{"compound": "a-InGaZnO4 (6.9 OH/nm²)", "system": "reaction OH* + MeOH → OMe* + H2O (surface group's replacement), 1.16 nm² supercell", "method": "r2SCAN+rVV10", "remark": "one patch of a glass that a learned potential made", "TS bond length of the new Ga-O bond [angstrom]": 1.92, "H-O distance at the transition state (a bond that the reaction forms, shorter of two) [Å]": 1.08, "H-O distance at the transition state (a bond that the reaction forms, longer of two) [Å]": 1.61, "transition-state O-H bond length, shorter of the two bonds broken [angstrom]": 1.04, "transition-state O-H bond length, longer of the two bonds broken [angstrom]": 1.41, "TS bond length of the scissile Ga-O bond [angstrom]": 1.92}